- La2O2Se in P-3m1: HSE06 computed least direct gap 3.65 eV
- O6WY2 in No. 113: r²SCAN computed least direct gap 3.55 eV